Within r2SCAN+rVV10, C2/m NbAs2(20-1) on I-42d MgGeAs2(110) (remark: this method failed a lab check: work of separation) is found to have a W_sep of 1.35 J m⁻². Within HSE06 with spin–orbit coupling, the junction between GaSb and In₀.₆₂₅Al₀.₁₈₇₅Ga₀.₁₈₇₅As₀.₆₈₇₅Sb₀.₃₁₂₅, pseudomorphic on GaSb(001) is found to have a CBM of In₀.₆₂₅Al₀.₁₈₇₅Ga₀.₁₈₇₅As₀.₆₈₇₅Sb₀.₃₁₂₅ relative to GaSb of -0.547 eV, a VBM of GaSb relative to In₀.₆₂₅Al₀.₁₈₇₅Ga₀.₁₈₇₅As₀.₆₈₇₅Sb₀.₃₁₂₅ of 0.396 eV, a computed energy gap of GaSb of 0.589 eV and a computed energy gap of In₀.₆₂₅Al₀.₁₈₇₅Ga₀.₁₈₇₅As₀.₆₈₇₅Sb₀.₃₁₂₅ of 0.438 eV. GaN/In0.1875Al0.125Ga0.6875N on GaN(0001) was studied in HSE06 with spin–orbit coupling (remark: this method failed a lab check: barrier for holes), where its VBM of GaN relative to In₀.₁₈₇₅Al₀.₁₂₅Ga₀.₆₈₇₅N equals -0.113 eV. In experiments on NbYO4 (C2/c), the density is 5.57 g/cm³ (β-fergusonite, calculated from cell). fergusonite NbYO₄ [C2/c, no. 15] was studied in r2SCAN, where its ρ_calc equals 5.53 g/cc, its signed distance to the hull of all other phases (positive above) equals -113 meV per atom and its cohesive energy of the solid equals 7.12 eV atom⁻¹.